First-principles data

DFT-PBEsol predicts that CaPd2As2P2 [Immm] (remark: doubtful: the cell and its end members may not have kept one structure) has a CaPd2P4–CaPd2As4 mixing energy (I4/mmm endmembers as reference) of 29.17 meV atom⁻¹.